According to optB88-vdW//rev-vdW-DF2, OH adsorbed on Mo(110) precovered with 1.7 PhEt per nm² (1.75 nm² cell, PhEt: ethylbenzene) (remark: the same calculation in rev-vdW-DF2 missed its lab check on clean surfaces; the search may have missed a lower arrangement of the layer; the clean surface's cell may differ in width) has a change in adsorption energy from the clean surface (positive if weaker) of 0.17 eV.